Within r2SCAN+U, monoclinic Cd2CuNpO6 (C2/m) is found to have an average volume of copper atoms by Bader partitioning of 10.4 Å3, an average volume of cadmium atoms by Bader partitioning of 15.0 Å3, an average volume of neptunium atoms by Bader partitioning of 13.9 Å3 and an average volume of oxygen atoms by Bader partitioning of 12.8 Å3.
Within r²SCAN, perovskite SrHfS3 (Pnma) is found to have an average volume of strontium atoms by Bader partitioning of 18.5 Å3, an average volume of hafnium atoms by Bader partitioning of 12.3 Å3 and an average volume of sulfur atoms by Bader partitioning of 27.8 Å3.
Within r2SCAN+rVV10, monoclinic Na3Np2ScSe6 (C2/m) is found to have an average volume of sodium atoms by Bader partitioning of 9.5 Å3, an average volume of scandium atoms by Bader partitioning of 11.2 Å3, an average volume of neptunium atoms by Bader partitioning of 21.8 Å3 and an average volume of selenium atoms by Bader partitioning of 36.7 Å3.
MgGeAs2 (I-42d) was studied in r²SCAN, where its average volume of magnesium atoms by Bader partitioning equals 7.3 Å3, its average volume of germanium atoms by Bader partitioning equals 19.4 Å3 and its average volume of arsenic atoms by Bader partitioning equals 36.0 Å3.
Within r²SCAN, trigonal IrLaO6Pd (P-31c) is found to have an average volume of lanthanum atoms by Bader partitioning of 19.3 Å3, an average volume of palladium atoms by Bader partitioning of 11.0 Å3, an average volume of iridium atoms by Bader partitioning of 11.4 Å3 and an average volume of oxygen atoms by Bader partitioning of 13.3 Å3.
tetragonal Nb2NiPd (P4/mmm) was studied in r²SCAN, where its average volume of niobium atoms by Bader partitioning equals 14.3 Å3, its average volume of nickel atoms by Bader partitioning equals 14.1 Å3 and its average volume of palladium atoms by Bader partitioning equals 17.6 Å3.
La2ScSb2 (P4/mbm) was studied in r2SCAN+rVV10, where its average volume of lanthanum atoms by Bader partitioning equals 25.1 Å3, its average volume of scandium atoms by Bader partitioning equals 22.7 Å3 and its average volume of antimony atoms by Bader partitioning equals 38.7 Å3.
aragonite-type BNdO3 was studied in r²SCAN, where its average volume of neodymium atoms by Bader partitioning equals 16.0 Å3, its average volume of boron atoms by Bader partitioning equals 1.4 Å3 and its average volume of oxygen atoms by Bader partitioning equals 13.8 Å3.
tetragonal BrNPu (P4/nmm) was studied in r2SCAN+rVV10, where its average volume of plutonium atoms by Bader partitioning equals 17.9 Å3, its average volume of nitrogen atoms by Bader partitioning equals 11.5 Å3 and its average volume of bromine atoms by Bader partitioning equals 30.8 Å3.
Within r²SCAN, tetragonal HfO6Pb2 (P4_2/mnm) is found to have an average volume of lead atoms by Bader partitioning of 13.8 Å3, an average volume of hafnium atoms by Bader partitioning of 10.1 Å3 and an average volume of oxygen atoms by Bader partitioning of 14.1 Å3.
monoclinic Ba2Cr2CuF14 (C2/c) was studied in r2SCAN+U, where its average volume of barium atoms by Bader partitioning equals 23.8 Å3, its average volume of copper atoms by Bader partitioning equals 9.3 Å3, its average volume of chromium atoms by Bader partitioning equals 6.4 Å3 and its average volume of fluorine atoms by Bader partitioning equals 14.1 Å3.
triclinic Ag2Au3 (P-1) was studied in r²SCAN, where its average volume of silver atoms by Bader partitioning equals 15.8 Å3 and its average volume of gold atoms by Bader partitioning equals 18.5 Å3.